Calculated properties

| Compound | Case | Theory | Remark | Binding energy of the W 4f7/2 photoemission line (zero at the Fermi level, calibrated using one measured line) [eV] | W 4f7/2 CLS relative to the substrate component [eV] |
|---|---|---|---|---|---|
| pristine W(110) | surface W atom (bonded to 10 W, and to N, C and Si of the adsorbate; 0.1 Å above the adsorbate-free surface's top heavy atom) beside reacted SiH(NMe2)3 (split into C6H18N3Si (on W) and H (on W)), adsorbed at a surface density of 0.88 × 10¹⁴ per cm² | RPBE ΔSCF on r2SCAN+rVV10 geometries | its lab check passed, but had no case like this; other products may be lower | 31.43 | 0.04 |